DFT results

MoSr₂O₄ (#71), O 1s core electrons, reference: IrO2, in space group 136 / DFT-r2SCAN / binding energy from the Fermi level 529.78 eV / binding energy shift -0.22 eV / initial state part of the shift -0.77 eV / screening part of the shift 0.55 eV